| compound | space group | system | method | calculated band gap [eV] |
|---|---|---|---|---|
| HfTiZr2O2 | P1 | at 3 GPa | WC | 0.00 |